Calculated properties

At the PBEsol level, RhCuAl3 (I4mm) shows a ΔE_f of -0.50 eV per atom.
At the LDA level, carbon dioxide phase III (at 4 GPa) shows a direction-averaged hole mass m_h (harmonic mean) of 1.931 mₑ.